Simulation summary

Compound & Symmetry & Case & Functional & Remark & Result \\
\hline
monoclinic ordered Hf₀.₅Zr₀.₅O₂ & Pc, monoclinic & complex of Ga at the Hf position and F at the O position, an ordered alloy, in its lowest form at each charge & r2SCAN meta-GGA & not checked against measurements & relaxation volume of the defect with charge 0 -0.6 Å3; dE_f/dε for biaxial strain in the (001) plane, tension positive, q = 0 1 meV/%; strain derivative of the defect formation energy under uniaxial tension along [100], charge state 0 -20 meV/% \\
monoclinic HfO2 & P21/c & C on O's site next to Ti on Hf's site, in its lowest form at each charge & r2SCAN meta-GGA & not checked against measurements & ΔV_rel (q = -2, E_F = E_V) 4.2 Å3; charge-state -2 relaxation volume, Fermi level pinned to the conduction band edge 2.5 Å3; strain derivative of the defect formation energy, dE_f/dε, for biaxial tension in the (001) plane, q = -2, E_F at the VBM -38 meV/%; first derivative of the defect formation energy with respect to tensile strain, [100] uniaxial stress, q = -2, Fermi level pinned at the top of the valence band -97 meV/% \\
diamond cubic silicon & Fd3̄m, cubic & Mo interstitial, in its lowest form at each charge & HSE06 hybrid DFT & - & ΔV_rel (q = +1, E_F = E_V) 5.0 Å3; charge-state +1 relaxation volume, Fermi level pinned to the conduction band edge 2.2 Å3; strain derivative of the defect formation energy, dE_f/dε, for biaxial tension in the (001) plane, q = +1, E_F at the VBM -39 meV/%; dE_f/dε for uniaxial stress ∥ [110] (ε > 0 in tension, q = +1, E_F = E_VBM, min. over orientations) -19 meV/%; maximum strain derivative of the defect formation energy over orientations, uniaxial tension along [110], charge state +1, Fermi level at the VBM -17 meV/% \\
3C-silicon carbide & - & Ru interstitial, in the lowest form on its migration path & DFT (PBEsol) & a rival form or path lies close; not checked against measurements & ΔV_rel (q = +2, E_F = E_V) 12.8 Å3; charge-state +2 relaxation volume, Fermi level pinned to the conduction band edge 11.5 Å3 \\
Ru & Fm-3m & Ru vacancy at the coherent twin boundary on (111) & r2SCAN meta-GGA & - & V_rel (far from the fault) -3.7 Å3 \\
Ni2Si & Pnma & interstitial Cl & r2SCAN meta-GGA & - & relaxation volume in a 192-site supercell 24.1 Å3; nearest defect atom–Ni distance 2.15 Å; Bader charge on the Cl point-defect atom -0.96 e \\
wurtzite AlN & P63mc & interstitial As, in the lowest form on its migration path & r2SCAN meta-GGA & a rival form or path lies close; not checked against measurements & ΔV_rel (q = -1, E_F = E_V) 24.0 Å3; charge-state -1 relaxation volume, Fermi level pinned to the conduction band edge 17.2 Å3 \\
cubic W (tungsten) & Im3̄m, cubic & S at a vacancy trap site, S next to 9 W & r2SCAN meta-GGA & rough, from a coarse k-mesh & relaxation volume -1.2 Å3 \\
alpha-alumina & - & complex of a vacant Al site and Si at the Al position, in its lowest form at each charge & HSE06 hybrid DFT & not checked against measurements & ΔV_rel (q = -2, E_F = E_V) 0.7 Å3; charge-state -2 relaxation volume, Fermi level pinned to the conduction band edge -15.7 Å3; strain derivative of the defect formation energy, dE_f/dε, for biaxial tension in the (001) plane, q = -2, E_F at the VBM -81 meV/%; first derivative of the defect formation energy with respect to tensile strain, [100] uniaxial stress, q = -2, Fermi level pinned at the top of the valence band -29 meV/% \\
cubic AuAl₂ (purple plague) & Fm3̄m, cubic & C at the Al position & r2SCAN meta-GGA & - & relaxation volume in a 192-site supercell -9.2 Å3; nearest defect atom–Au distance 2.50 Å; Bader charge on the C point-defect atom -0.61 e \\
α-titanium & P6₃/mmc, hexagonal & complex of a vacancy and substitutional Mo, in the lowest form on its migration path & RPBE & a rival form or path lies close; the same calculation in PBEsol missed its lab check & relaxation volume -9.1 Å3 \\
orthorhombic ZrSi (zirconium monosilicide) & Cmcm, orthorhombic & interstitial Si, in an open site, not as a dumbbell, lowest such form found & r2SCAN meta-GGA & - & relaxation volume in a 96-site supercell 18.9 Å3; Bader charge of the Si interstitial -0.95 e \\
face-centered cubic iridium & - & complex of a vacancy and substitutional In, in the lowest form on its migration path & r2SCAN meta-GGA & the same calculation in PBEsol missed its lab check & relaxation volume -0.5 Å3 \\
beta-gallium oxide & - & complex of Li at the Ga position and F at the O position, in its lowest form at each charge & HSE06 hybrid DFT & not checked against measurements & ΔV_rel (q = +1, E_F = E_V) 3.2 Å3; charge-state +1 relaxation volume, Fermi level pinned to the conduction band edge 10.6 Å3 \\
zinc-blende Si₀.₅Ge₀.₅ & - & P interstitial, an ordered alloy, in the lowest form on its migration path & DFT (PBEsol) & a rival form or path lies close; not checked against measurements & ΔV_rel (q = -1, E_F = E_V) 16.3 Å3; charge-state -1 relaxation volume, Fermi level pinned to the conduction band edge 19.4 Å3 \\
fcc cobalt & - & substitutional Mo & RPBE & this method missed its lab check & relaxation volume 4.4 Å3; dE_f/dε for biaxial strain in the (111) plane, tension positive -76 meV/%; slope of defect formation energy vs. axial tensile strain, uniaxial stress in the [100] direction -14 meV/% \\
Rh & Fm-3m & Zn on Rh's site & DFT (PBEsol) & this method missed its lab check & relaxation volume -0.2 Å3; dE_f/dε for biaxial strain in the (111) plane, tension positive 4 meV/%; slope of defect formation energy vs. axial tensile strain, uniaxial stress in the [100] direction 1 meV/% \\
cubic diamond (carbon) & - & complex of substitutional O and substitutional Al, in its lowest form at each charge & DD-r2SCAN & - & relaxation volume of the defect with charge 0 11.6 Å3; biaxial strain coefficient of the defect formation energy ((001) plane, tensile positive), lowest value over all orientations, charge state 0 -670 meV/%; biaxial strain coefficient of the defect formation energy ((001) plane, tensile positive), highest value over all orientations, charge state 0 -485 meV/%; strain derivative of the defect formation energy for uniaxial stress along [110] (tensile strain positive), charge state 0, minimum over defect orientations -431 meV/%; highest slope of formation energy vs. tensile strain among defect orientations, uniaxial stress along [110], charge 0 -233 meV/% \\
diamond-cubic Ge & Fd-3m & Mg on Ge's site, in its lowest form at each charge & r2SCAN meta-GGA & - & ΔV_rel (q = -2, E_F = E_V) 12.0 Å3; charge-state -2 relaxation volume, Fermi level pinned to the conduction band edge -2.9 Å3; strain derivative of the defect formation energy, dE_f/dε, for biaxial tension in the (001) plane, q = -2, E_F at the VBM -70 meV/%; first derivative of the defect formation energy with respect to tensile strain, [110] uniaxial stress, q = -2, Fermi level pinned at the top of the valence band -34 meV/% \\
monoclinic InGaZnO₄ (IGZO) & P2/m, monoclinic & Co at the Ga position, with its cations ordered, in its lowest form at each charge & DD-r2SCAN & the spin is unsure; not checked against measurements & ΔV_rel (q = +1, E_F = E_V) -0.1 Å3; charge-state +1 relaxation volume, Fermi level pinned to the conduction band edge 3.5 Å3 \\
wurtzite gallium nitride & P6₃mc, hexagonal & Be at the Ga position, in its lowest form at each charge & HSE06 hybrid DFT & not checked against measurements & ΔV_rel (q = -1, E_F = E_V) -7.0 Å3; charge-state -1 relaxation volume, Fermi level pinned to the conduction band edge -13.1 Å3; strain derivative of the defect formation energy, dE_f/dε, for biaxial tension in the (001) plane, q = -1, E_F at the VBM 157 meV/%; first derivative of the defect formation energy with respect to tensile strain, [100] uniaxial stress, q = -1, Fermi level pinned at the top of the valence band 53 meV/% \\
cubic MgO (magnesium oxide) & Fm3̄m, cubic & complex of the H interstitial and the H interstitial, in its lowest form at each charge & HSE06 hybrid DFT & the pair may not be bound; not checked against measurements & ΔV_rel (q = -2, E_F = E_V) 23.8 Å3; charge-state -2 relaxation volume, Fermi level pinned to the conduction band edge 3.2 Å3; lower bound over defect orientations of the formation energy change per unit tensile biaxial strain in the (001) plane, charge -2, Fermi level at VBM -404 meV/%; max. slope of formation energy vs. (001) biaxial tensile strain across orientational variants of the defect, q = -2, E_F = VBM -305 meV/%; dE_f/dε for uniaxial stress ∥ [110] (ε > 0 in tension, q = -2, E_F = E_VBM, min. over orientations) -196 meV/%; maximum strain derivative of the defect formation energy over orientations, uniaxial tension along [110], charge state -2, Fermi level at the VBM -145 meV/% \\
CuAu-I ordered InGaAs2 & P-4m2 & Si on Ga's site next to a vacancy of Ga, an ordered alloy, in its lowest form at each charge & HSE06 hybrid DFT & not checked against measurements & ΔV_rel (q = -1, E_F = E_V) -16.2 Å3; charge-state -1 relaxation volume, Fermi level pinned to the conduction band edge -32.9 Å3; strain derivative of the defect formation energy, dE_f/dε, for biaxial tension in the (001) plane, q = -1, E_F at the VBM 45 meV/%; minimum strain derivative of the defect formation energy over orientations, uniaxial tension along [100] of the tetragonal cell, charge state -1, Fermi level at the VBM 17 meV/%; maximum strain derivative of the defect formation energy over orientations, uniaxial tension along [100] of the tetragonal cell, charge state -1, Fermi level at the VBM 28 meV/% \\
Cu & Fm-3m & P on Cu's site & r2SCAN meta-GGA & - & relaxation volume in a 216-site supercell 0.7 Å3; nearest defect atom–Cu distance 2.53 Å; Bader charge on the P point-defect atom -0.57 e \\
zincite (zinc oxide) & - & complex of the H interstitial and a vacant Zn site, in its lowest form at each charge & HSE06 hybrid DFT & not checked against measurements & relaxation volume of the defect with charge 0 2.4 Å3; dE_f/dε for biaxial strain in the (001) plane, tension positive, q = 0 -22 meV/%; strain derivative of the defect formation energy for uniaxial stress along [100] (tensile strain positive), charge state 0, minimum over defect orientations -15 meV/%; highest slope of formation energy vs. tensile strain among defect orientations, uniaxial stress along [100], charge 0 1 meV/% \\
c-boron nitride & - & vacant B site, in its lowest form at each charge & r2SCAN meta-GGA & not checked against measurements & ΔV_rel (q = -2, E_F = E_V) 2.5 Å3; charge-state -2 relaxation volume, Fermi level pinned to the conduction band edge 1.4 Å3; strain derivative of the defect formation energy, dE_f/dε, for biaxial tension in the (001) plane, q = -2, E_F at the VBM -97 meV/%; dE_f/dε for uniaxial stress ∥ [110] (ε > 0 in tension, q = -2, E_F = E_VBM, min. over orientations) -78 meV/%; maximum strain derivative of the defect formation energy over orientations, uniaxial tension along [110], charge state -2, Fermi level at the VBM -19 meV/% \\
rutile tin dioxide & P4₂/mnm, tetragonal & complex of a vacant O site and N at the O position, in its lowest form at each charge & r2SCAN meta-GGA & not checked against measurements & ΔV_rel (q = +1, E_F = E_V) 3.0 Å3; charge-state +1 relaxation volume, Fermi level pinned to the conduction band edge 11.6 Å3; strain derivative of the defect formation energy, dE_f/dε, for biaxial tension in the (001) plane, q = +1, E_F at the VBM -17 meV/%; first derivative of the defect formation energy with respect to tensile strain, [100] uniaxial stress, q = +1, Fermi level pinned at the top of the valence band -3 meV/% \\
cubic GaP (gallium phosphide) & F4̄3m, cubic & As substituting for Ga at the (110) antiphase boundary, after sliding sideways from the ideal structure, charge 0 & r2SCAN (VASP) & - & V_rel (far from the fault) 9.0 Å3 \\
orthorhombic TiSi₂ (titanium disilicide) & Cmcm, orthorhombic & antisite–interstitial pair (Ti_Si + Si_i), lowest such form found & r2SCAN meta-GGA & - & relaxation volume in a 108-site supercell 24.7 Å3 \\
trigonal V₂N (divanadium nitride) & P3̄1m, trigonal & H interstitial, another low site, H next to 6 V and 2 N, 1.96 Å from the nearest ideal V site & r2SCAN meta-GGA & rough, from a coarse k-mesh & relaxation volume 1.0 Å3 \\
α-quartz silica & P3₂21, trigonal & Sc at the Si position, in its lowest form at each charge & HSEsol & not checked against measurements & ΔV_rel (q = -1, E_F = E_V) 23.9 Å3; charge-state -1 relaxation volume, Fermi level pinned to the conduction band edge 7.3 Å3; strain derivative of the defect formation energy, dE_f/dε, for biaxial tension in the (001) plane, q = -1, E_F at the VBM -95 meV/%; dE_f/dε for uniaxial stress ∥ [100] (ε > 0 in tension, q = -1, E_F = E_VBM, min. over orientations) -66 meV/%; maximum strain derivative of the defect formation energy over orientations, uniaxial tension along [100], charge state -1, Fermi level at the VBM 6 meV/% \\
B20 CoSi & P213 & Ge on Si's site & RPBE & a doubtful electronic state; not checked against measurements & relaxation volume 3.2 Å3; dE_f/dε for biaxial strain in the (001) plane, tension positive -50 meV/%; slope of defect formation energy vs. axial tensile strain, uniaxial stress in the [100] direction -18 meV/% \\